Calculated properties

SrCu₂Sn₂ [I4/mmm] | r2SCAN meta-GGA | V/N: 22.5 Å^3/atom
Th₂Tc₂C₃ [C2/m] | r2SCAN meta-GGA | rigidity modulus: 81 GPa | modulus of elasticity in tension: 208 GPa
CaMn3V4O12 [Im-3] | r2SCAN meta-GGA | magnetic moment: 0.95 μ_B/atom
CaMg2Sb2 [P-3m1] | AFQMC on cohesion (with the RPA's size correction) | E_coh (AFQMC): 3.03 eV per atom | relative correlation contribution to the cohesive energy: 43 %
Ba₂CuGe₂O₇ [P-42₁m] | r2SCAN+U | spin-spiral stabilization energy relative to the most stable collinear configuration: 0.0 meV per magnetic atom | deviation from collinearity of the nearest mutually rotated spins in the spin spiral: 0.00 deg | spin rotation per unit length along the spiral propagation direction: 0 ° per nm
AgCd₂AlTe₄ [I-42m] | derived from AFQMC on cohesion (with the RPA's size correction) | electron correlation contribution to the cohesive energy: 1.24 eV per atom
α-zirconium nitride iodide | r2SCAN+rVV10 | bulk modulus K: 42 GPa
(310) orthorhombic silicon diselenide surface | r2SCAN+rVV10 | γ_surf: 0.13 J/m2